Q: What does LDA give for Hg4MgEr3 (No. 229)?
A: The mean atomic volume is 22.2 Å³ per atom.

Task: estimate the r²SCAN result for Rb3ReO5 (P21/c).
Answer: mean atomic volume 22.1 Å³ per atom